Simulation summary

Formula & Space group & System & Functional & Result \\
\hline
SrCaRu2O6 & I-42m & - & optB88-vdW & ΔE$_f$ -2.19 eV per atom \\
KCdSb & P4/nmm & - & DFT-r2SCAN & volume 32.2 A^3/atom \\
ZrVSi$_2$ & P2$_1$/m & - & WC & N(E) within ~0.2 eV of E$_F$ 0.633 states/eV per atom \\
In2GaAlP4 & R3m & +2.4% uniaxial strain along [11-20] & DFT-PBE & reciprocal of the direction-averaged inverse hole effective mass 0.184 m_e; strain energy per atom 4.014 meV atom⁻¹; σ$_{uniaxial}$ (tensile > 0) 2.279 GPa \\